{"compound": "tetragonal Zn₃Au₅", "space_group": "#123", "method": "r2SCAN+D4", "volume [Å³ per atom]": 15.9}
{"compound": "tetragonal Al₂Cu₂PtIrHf₂", "space_group": "#115", "method": "SG4", "volume [Å³ per atom]": 15.2}
{"compound": "MgNi2Al", "space_group": "Fm-3m", "method": "EAM (force field)", "volume [Å³ per atom]": 15.5}
{"compound": "tetragonal LuLiCl₄", "space_group": "#88", "method": "r2SCAN", "volume [Å³ per atom]": 21.8}